First-principles data

Hf5VC2N4 (P3m1, no. 156), neutral C vacancy (Vac_C) (next to 3 Hf and 3 V), cell size N_atoms = 48 | r2SCAN+rVV10 (remark: doubtful: the cells may be in different spin or electronic states, so their differences needn't come from the stated change) | density of states within about 0.4 eV of the Fermi energy 0.289 states/eV per atom
La3Sb (lanthanum antimonide) (Pm-3m, no. 221), neutral Sb self-interstitial (Sb_i), cell size N_atoms = 32 | HISS | density of states within about 0.4 eV of the Fermi energy 0.825 states/eV per atom
Sr2MoAlO6 (Fm-3m), neutral O vacancy, 40-atom cell | DFT-LDA | density of states within about 0.4 eV of the Fermi energy 0.435 states/eV per atom | electron spin polarization in an energy window around E_F 23.64 % | total spin magnetic moment of the cell 4.513 μ_B | max. atomic spin moment m_s 1.534 μ_B
Ir2Pd3 intermetallic (R-3m, no. 166) | r²SCAN | density of states within about 0.4 eV of the Fermi energy 1.198 states/eV per atom
La6RhSn2 (P31m), neutral H interstitial, 27-atom cell | r²SCAN | density of states within about 0.4 eV of the Fermi energy 0.969 states/eV per atom
Y4Au3Al intermetallic (Pmm2, no. 25), Cu at the Au position (Cu_Au) (site 1 of 3), on 1 of 12 sublattice sites | r²SCAN | density of states within about 0.4 eV of the Fermi energy 0.788 states/eV per atom
V4CuTe8 (F-43m) | HSE | density of states within about 0.4 eV of the Fermi energy 0.225 states/eV per atom | electron spin polarization in an energy window around E_F -24.87 % | max. atomic spin moment m_s 2.003 μ_B
YMn2Al2C (P4/mmm), neutral Mn vacancy, 24-atom cell | r²SCAN | density of states within about 0.4 eV of the Fermi energy 0.472 states/eV per atom | electron spin polarization in an energy window around E_F -13.34 % | total spin magnetic moment of the cell 10.53 μ_B | max. atomic spin moment m_s 2.209 μ_B
A15 V3Ge (Pm-3n), Re substituting for Ge, 1 in 8 | HISS | density of states within about 0.4 eV of the Fermi energy 0.690 states/eV per atom
Ca2Ru2O7 (I41/amd), Cl substituting for O (next to 4 Ca), 1 in 28 | vdW-DF3-opt2 | density of states within about 0.4 eV of the Fermi energy 0.551 states/eV per atom
Hf2TlC (hafnium thallium carbide) (P63/mmc, no. 194), In at the Tl position (In_Tl), on 1 of 8 sublattice sites | GGA-PBEsol | density of states within about 0.4 eV of the Fermi energy 0.265 states/eV per atom
UFe6Ge6 (P6/mmm) | rev-vdW-DF2 | density of states within about 0.4 eV of the Fermi energy 1.266 states/eV per atom | electron spin polarization in an energy window around E_F -13.44 % | max. atomic spin moment m_s 1.352 μ_B
TiTaMoRu (F-43m), Sc substituting for Ta, 1 in 8 | r²SCAN | density of states within about 0.4 eV of the Fermi energy 0.737 states/eV per atom
ScPdCu3Ni intermetallic (R3m, no. 160) | GGA-PBEsol | density of states within about 0.4 eV of the Fermi energy 0.470 states/eV per atom | mixing enthalpy with respect to F-43m ScPdNi4 and F-43m ScPdCu4 -12.40 meV/atom
Mg3Zn8Ga (Cm), neutral Zn vacancy (site 4 of 6), 36-atom cell | DFT-LDA | density of states within about 0.4 eV of the Fermi energy 0.291 states/eV per atom
tin ditelluride (P63mc, no. 186), I at the Te position (I_Te) (site 1 of 2), on 1 of 16 sublattice sites | r2SCAN+rVV10 | density of states within about 0.4 eV of the Fermi energy 0.361 states/eV per atom
TiPdAu6 intermetallic (C2/m, no. 12) | HISS | density of states within about 0.4 eV of the Fermi energy 0.375 states/eV per atom
HfPdZn4 intermetallic (P4/mmm, no. 123), neutral Pd-on-Zn antisite defect (Pd_Zn) (13-fold site), cell size N_atoms = 24 | BEEF-vdW | density of states within about 0.4 eV of the Fermi energy 0.478 states/eV per atom
Sn3Si8C3 (Cm), neutral Si vacancy (site 3 of 8), 42-atom cell | r²SCAN | density of states within about 0.4 eV of the Fermi energy 0.222 states/eV per atom
CaGa4 (I4/mmm), La substituting for Ca, 1 in 9 | GGA-PBEsol | density of states within about 0.4 eV of the Fermi energy 0.255 states/eV per atom
C15 PuRu2 | GGA-PBEsol | density of states within about 0.4 eV of the Fermi energy 2.236 states/eV per atom | electron spin polarization in an energy window around E_F 60.01 % | max. atomic spin moment m_s 4.572 μ_B
VPdNi4 (F-43m), Au substituting for Pd, 1 in 4 | HSE | density of states within about 0.4 eV of the Fermi energy 0.580 states/eV per atom
V4AlS8 (F-43m) | HSE | density of states within about 0.4 eV of the Fermi energy 0.515 states/eV per atom
SrPtGa3 intermetallic (C2/c, no. 15), Si at the Ga position (Si_Ga) (5-fold site), on 1 of 18 sublattice sites | HSE | density of states within about 0.4 eV of the Fermi energy 0.264 states/eV per atom
Ti3TaNb2GeSi2 (Amm2, no. 38) | LDA+SOC | density of states within about 0.4 eV of the Fermi energy 0.784 states/eV per atom
delta-AuSn | optB88-vdW | density of states within about 0.4 eV of the Fermi energy 0.346 states/eV per atom
La6SiP2Se3 (C2/m, no. 12), neutral P vacancy (V_P), cell size N_atoms = 36 | r²SCAN | density of states within about 0.4 eV of the Fermi energy 0.399 states/eV per atom
Ta4V5WC5 (P3m1), Zr substituting for Ta (site 2 of 4), 25% Zr | r²SCAN | density of states within about 0.4 eV of the Fermi energy 0.489 states/eV per atom
rock salt niobium(IV) carbide (Fm-3m, no. 225), Mg at the Nb position (Mg_Nb), on 1 of 16 sublattice sites | DFT-LDA | density of states within about 0.4 eV of the Fermi energy 0.361 states/eV per atom
Nb2MoGa2 (P4/mbm), neutral O interstitial, 30-atom cell | r2SCAN+D3(BJ)-ATM | density of states within about 0.4 eV of the Fermi energy 0.411 states/eV per atom
AuSn2Sb (gold tin antimonide) (R-3m, no. 166) | r²SCAN | density of states within about 0.4 eV of the Fermi energy 0.421 states/eV per atom
B2 ruthenium aluminide (Pm-3m, no. 221), Sb at the Al position (Sb_Al), x_Sb = 6.25% | r²SCAN | density of states within about 0.4 eV of the Fermi energy 0.684 states/eV per atom